Calculated properties

Ni2CuSn [Fm-3m], r2SCAN structure
functional: LAK
remark: the lattice has imaginary phonons at 295 K in one or more functionals
ρ₀λ product (constant mean free path approximation): 7.12 ×10⁻¹⁶ Ω m²

LuPtSn [P-62m], after r2SCAN structural relaxation
functional: PBEsol
a-axis ρ₀λ figure of merit in the constant-mean-free-path approximation: 42.8 ×10⁻¹⁶ Ω m²
c-axis ρ₀λ figure of merit in the constant-mean-free-path approximation: 14.1 ×10⁻¹⁶ Ω m²
ρλ (constant λ, from direction-averaged σ): 25.5 ×10⁻¹⁶ Ω m²

Ca2GaPd2 [C2/c], relaxed using the r2SCAN functional, b the shortest axis and a the longest
functional: LAK
ρλ (constant λ, from direction-averaged σ): 34.4 ×10⁻¹⁶ Ω m²

AuNi3Si6 [R-3m], after r2SCAN structural relaxation
functional: HSE06
a-axis ρ₀λ figure of merit in the constant-mean-free-path approximation: 12.9 ×10⁻¹⁶ Ω m²
c-axis ρ₀λ figure of merit in the constant-mean-free-path approximation: 63.7 ×10⁻¹⁶ Ω m²
ρλ (constant λ, from direction-averaged σ): 17.5 ×10⁻¹⁶ Ω m²

LaZn5 [P6/mmm], after r2SCAN structural relaxation
functional: r2SCAN with spin–orbit coupling
a-axis ρ₀λ figure of merit in the constant-mean-free-path approximation: 19.9 ×10⁻¹⁶ Ω m²
c-axis ρ₀λ figure of merit in the constant-mean-free-path approximation: 14.0 ×10⁻¹⁶ Ω m²
ρλ (constant λ, from direction-averaged σ): 17.4 ×10⁻¹⁶ Ω m²

L12 Pd3Sc [Pm-3m], after r2SCAN structural relaxation
functional: r2SCAN with spin–orbit coupling
ρ₀λ product (constant mean free path approximation): 12.1 ×10⁻¹⁶ Ω m²

V2GaC [P63/mmc]
functional: r2SCAN with spin–orbit coupling
remark: not checked against measurements
a-axis ρ₀λ figure of merit in the constant-mean-free-path approximation: 9.91 ×10⁻¹⁶ Ω m²
c-axis ρ₀λ figure of merit in the constant-mean-free-path approximation: 19.7 ×10⁻¹⁶ Ω m²
directionally averaged resistivity–mean free path product, constant-λ approximation: 11.9 ×10⁻¹⁶ Ω m²

B2Mo3 [P4/mbm], after r2SCAN structural relaxation
functional: r2SCAN
a-axis ρ₀λ figure of merit in the constant-mean-free-path approximation: 8.15 ×10⁻¹⁶ Ω m²
c-axis ρ₀λ figure of merit in the constant-mean-free-path approximation: 10.5 ×10⁻¹⁶ Ω m²
ρλ (constant λ, from direction-averaged σ): 8.81 ×10⁻¹⁶ Ω m²

ScNiSi3 [Cmmm], r2SCAN structure, axes c < a < b
functional: PBEsol
a-axis ρ₀λ figure of merit in the constant-mean-free-path approximation: 14.5 ×10⁻¹⁶ Ω m²
resistivity–mean free path product for transport along b, constant-λ approximation: 44.2 ×10⁻¹⁶ Ω m²
c-axis ρ₀λ figure of merit in the constant-mean-free-path approximation: 15.2 ×10⁻¹⁶ Ω m²
ρλ (constant λ, from direction-averaged σ): 19.0 ×10⁻¹⁶ Ω m²

Li8Pb3 [R-3m], after r2SCAN structural relaxation
functional: r2SCAN with spin–orbit coupling
a-axis ρ₀λ figure of merit in the constant-mean-free-path approximation: 20.2 ×10⁻¹⁶ Ω m²
c-axis ρ₀λ figure of merit in the constant-mean-free-path approximation: 50.5 ×10⁻¹⁶ Ω m²
ρλ (constant λ, from direction-averaged σ): 25.2 ×10⁻¹⁶ Ω m²

CdLi2Sn [Fm-3m], after r2SCAN structural relaxation
functional: LAK
remark: the lattice has imaginary phonons at 295 K in one or more functionals
ρ₀λ product (constant mean free path approximation): 13.1 ×10⁻¹⁶ Ω m²

C5Y4 [Pbam], geometry optimized at the r²SCAN level, axis convention c < a < b
functional: r2SCAN
a-axis ρ₀λ figure of merit in the constant-mean-free-path approximation: 26.1 ×10⁻¹⁶ Ω m²
resistivity–mean free path product for transport along b, constant-λ approximation: 23.8 ×10⁻¹⁶ Ω m²
c-axis ρ₀λ figure of merit in the constant-mean-free-path approximation: 16.3 ×10⁻¹⁶ Ω m²
ρλ (constant λ, from direction-averaged σ): 21.2 ×10⁻¹⁶ Ω m²

B4LuNi [Pbam], geometry optimized at the r²SCAN level, axis convention c < a < b
functional: r2SCAN
a-axis ρ₀λ figure of merit in the constant-mean-free-path approximation: 19.2 ×10⁻¹⁶ Ω m²
resistivity–mean free path product for transport along b, constant-λ approximation: 32.0 ×10⁻¹⁶ Ω m²
c-axis ρ₀λ figure of merit in the constant-mean-free-path approximation: 10.6 ×10⁻¹⁶ Ω m²
ρλ (constant λ, from direction-averaged σ): 16.9 ×10⁻¹⁶ Ω m²

CInTi2 MAX phase
functional: RPBE
remark: not checked against measurements
a-axis ρ₀λ figure of merit in the constant-mean-free-path approximation: 15.1 ×10⁻¹⁶ Ω m²
c-axis ρ₀λ figure of merit in the constant-mean-free-path approximation: 80.7 ×10⁻¹⁶ Ω m²
directionally averaged resistivity–mean free path product, constant-λ approximation: 20.7 ×10⁻¹⁶ Ω m²

GaPt2 [Pmma], relaxed using the r2SCAN functional, b the shortest axis and a the longest
functional: r2SCAN with spin–orbit coupling
a-axis ρ₀λ figure of merit in the constant-mean-free-path approximation: 70.0 ×10⁻¹⁶ Ω m²
resistivity–mean free path product for transport along b, constant-λ approximation: 47.7 ×10⁻¹⁶ Ω m²
c-axis ρ₀λ figure of merit in the constant-mean-free-path approximation: 86.1 ×10⁻¹⁶ Ω m²
ρλ (constant λ, from direction-averaged σ): 64.0 ×10⁻¹⁶ Ω m²

TeZr3 [I-4], after r2SCAN structural relaxation
functional: r2SCAN
a-axis ρ₀λ figure of merit in the constant-mean-free-path approximation: 39.3 ×10⁻¹⁶ Ω m²
c-axis ρ₀λ figure of merit in the constant-mean-free-path approximation: 51.1 ×10⁻¹⁶ Ω m²
ρλ (constant λ, from direction-averaged σ): 42.6 ×10⁻¹⁶ Ω m²

AgCa2Si3 [Fmmm], r2SCAN-relaxed structure, a < b < c
functional: r2SCAN
a-axis ρ₀λ figure of merit in the constant-mean-free-path approximation: 46.7 ×10⁻¹⁶ Ω m²
resistivity–mean free path product for transport along b, constant-λ approximation: 103 ×10⁻¹⁶ Ω m²
c-axis ρ₀λ figure of merit in the constant-mean-free-path approximation: 72.4 ×10⁻¹⁶ Ω m²
ρλ (constant λ, from direction-averaged σ): 66.8 ×10⁻¹⁶ Ω m²

Ni3Sn4 [C2/m], r2SCAN structure, axes b < c < a
functional: r2SCAN with spin–orbit coupling
ρλ (constant λ, from direction-averaged σ): 14.3 ×10⁻¹⁶ Ω m²

Ni2TaTe3 [P21/m], r²SCAN geometry, b < a < c setting
functional: LAK
remark: without dispersion, so weakly bound layers or chains may lie too far apart
ρλ (constant λ, from direction-averaged σ): 45.0 ×10⁻¹⁶ Ω m²

Ge2Lu2Mg [P4/mbm], after r2SCAN structural relaxation
functional: r2SCAN
a-axis ρ₀λ figure of merit in the constant-mean-free-path approximation: 41.9 ×10⁻¹⁶ Ω m²
c-axis ρ₀λ figure of merit in the constant-mean-free-path approximation: 21.8 ×10⁻¹⁶ Ω m²
ρλ (constant λ, from direction-averaged σ): 32.1 ×10⁻¹⁶ Ω m²

β-palladium monohydride, after r2SCAN structural relaxation
functional: HSE06
remark: the lattice has imaginary phonons at 295 K in one or more functionals
ρ₀λ product (constant mean free path approximation): 9.00 ×10⁻¹⁶ Ω m²

GaPtZr [P-62c], after r2SCAN structural relaxation
functional: r2SCAN with spin–orbit coupling
a-axis ρ₀λ figure of merit in the constant-mean-free-path approximation: 114 ×10⁻¹⁶ Ω m²
c-axis ρ₀λ figure of merit in the constant-mean-free-path approximation: 25.9 ×10⁻¹⁶ Ω m²
ρλ (constant λ, from direction-averaged σ): 53.4 ×10⁻¹⁶ Ω m²

PdTlY [P-62m], after r2SCAN structural relaxation
functional: HSE06
a-axis ρ₀λ figure of merit in the constant-mean-free-path approximation: 35.1 ×10⁻¹⁶ Ω m²
c-axis ρ₀λ figure of merit in the constant-mean-free-path approximation: 10.6 ×10⁻¹⁶ Ω m²
ρλ (constant λ, from direction-averaged σ): 19.8 ×10⁻¹⁶ Ω m²

Al2Sn2Sr3 [Immm], r2SCAN-relaxed structure, a < b < c
functional: r2SCAN with spin–orbit coupling
a-axis ρ₀λ figure of merit in the constant-mean-free-path approximation: 28.8 ×10⁻¹⁶ Ω m²
resistivity–mean free path product for transport along b, constant-λ approximation: 37.8 ×10⁻¹⁶ Ω m²
c-axis ρ₀λ figure of merit in the constant-mean-free-path approximation: 302 ×10⁻¹⁶ Ω m²
ρλ (constant λ, from direction-averaged σ): 46.5 ×10⁻¹⁶ Ω m²

Ba5Ga5Pb [P-6m2], after r2SCAN structural relaxation
functional: r2SCAN with spin–orbit coupling
a-axis ρ₀λ figure of merit in the constant-mean-free-path approximation: 35.8 ×10⁻¹⁶ Ω m²
c-axis ρ₀λ figure of merit in the constant-mean-free-path approximation: 43.2 ×10⁻¹⁶ Ω m²
ρλ (constant λ, from direction-averaged σ): 38.0 ×10⁻¹⁶ Ω m²

B4OsY [Pbam], geometry optimized at the r²SCAN level, axis convention c < a < b
functional: r2SCAN with spin–orbit coupling
a-axis ρ₀λ figure of merit in the constant-mean-free-path approximation: 27.2 ×10⁻¹⁶ Ω m²
resistivity–mean free path product for transport along b, constant-λ approximation: 31.7 ×10⁻¹⁶ Ω m²
c-axis ρ₀λ figure of merit in the constant-mean-free-path approximation: 37.9 ×10⁻¹⁶ Ω m²
ρλ (constant λ, from direction-averaged σ): 31.7 ×10⁻¹⁶ Ω m²

CuZr2 [C2/m], relaxed using the r2SCAN functional, b the shortest axis and a the longest
functional: HSE06
ρλ (constant λ, from direction-averaged σ): 16.9 ×10⁻¹⁶ Ω m²

B2CRh2Y [I4/mmm], after r2SCAN structural relaxation
functional: r2SCAN
a-axis ρ₀λ figure of merit in the constant-mean-free-path approximation: 12.6 ×10⁻¹⁶ Ω m²
c-axis ρ₀λ figure of merit in the constant-mean-free-path approximation: 15.4 ×10⁻¹⁶ Ω m²
ρλ (constant λ, from direction-averaged σ): 13.4 ×10⁻¹⁶ Ω m²

LuSn2Zn [P4/nmm], after r2SCAN structural relaxation
functional: HSE06
a-axis ρ₀λ figure of merit in the constant-mean-free-path approximation: 12.5 ×10⁻¹⁶ Ω m²
c-axis ρ₀λ figure of merit in the constant-mean-free-path approximation: 20.3 ×10⁻¹⁶ Ω m²
ρλ (constant λ, from direction-averaged σ): 14.3 ×10⁻¹⁶ Ω m²

In2LiRu [Fm-3m]
functional: RPBE
remark: not checked against measurements
ρ₀λ product (constant mean free path approximation): 10.4 ×10⁻¹⁶ Ω m²

cubic Laves phase Rh2Y, after r2SCAN structural relaxation
functional: r2SCAN
ρ₀λ product (constant mean free path approximation): 16.3 ×10⁻¹⁶ Ω m²

As4Zr7 [C2/m], relaxed using the r2SCAN functional, b the shortest axis and a the longest
functional: PBEsol
ρλ (constant λ, from direction-averaged σ): 27.8 ×10⁻¹⁶ Ω m²